DFT results

Compound  Symmetry  Functional  Density of states within about 0.4 eV of the Fermi energy [states/eV per atom]
trigonal Ga6P2As3Sb  P3m1  GGA-PBEsol  0.427